[r²SCAN+SOC] Nb₁₀Pb₇ in P3̄1m: E_form = 0.2 eV/atom
[SevenNet-l3i5 (machine-learned potential)] Cl₂HgPb₂S₂ in C2/m: E_form = -0.7 eV/atom
[LAK] CaReSb₂ in P4/nmm (remark: doubtful: it includes the strain energy of another functional's geometry): E_form = -0.1 eV/atom
[DFT (PBEsol)] MnPd2 in Pnma: E_form = -0.2 eV/atom
[SevenNet-l3i5 (machine-learned potential)] CuF₆GaRb in P312: E_form = -2.4 eV/atom
[rVV10+SOC] Pb₂SrTe₃ in P3̄m1: E_form = -0.8 eV/atom
[PET-OMAD-S (machine-learned potential)] ordered Cd₀.₇₅Mg₀.₂₅Se₀.₆₂₅Te₀.₃₇₅ in P3m1: E_form = -0.6 eV/atom
[DFT (PBEsol)] ordered Sn₀.₅Ge₀.₅Sb₂Se₄, two-dimensional (2D) nanosheet: E_form = -0.2 eV/atom
[optPBE-vdW] GePt₅ in Cmmm (remark: doubtful: it includes the strain energy of another functional's geometry): E_form = -0.1 eV/atom
[DFT (r2SCAN)] PtSn₂Te₆ in P3̄m1 (remark: doubtful: it includes the strain energy of another functional's geometry): E_form = -0.2 eV/atom
[r²SCAN+D3(BJ)] Ge6H22N2O6P2 in P21/c: E_form = -0.5 eV/atom
[SOGGA] AgCd₂InSe₄ in Cm: E_form = -0.4 eV/atom